Simulation summary

HSE run on Cs₂SnI₆ double perovskite finished: theoretical minimum vertical gap between the valence and conduction bands = 0.77 eV, theoretical band gap with SOC = 0.63 eV
r²SCAN+rVV10 run on La₂SnS₄ (space group I4̄2d, No. 122) finished: magnetization M = 0.00 μ_B/atom
r²SCAN+rVV10 run on BaScInBr₆ (space group P2₁, No. 4) finished: density = 4.45 g/cm3, formation energy ΔEcp relative to the most competing phases = 0 meV atom⁻¹, cohesive energy of the solid = 3.88 eV per atom
r²SCAN+rVV10 run on MoGeSi (space group P4/nmm, No. 129) finished: magnetization M = 0.00 μ_B/atom